{"compound": "HfZr₂Se₆", "space_group": "P3̄m1", "method": "LDA", "remark": "doubtful: it includes the strain energy of another functional's geometry", "formation energy from the elements [eV/atom]": -1.1}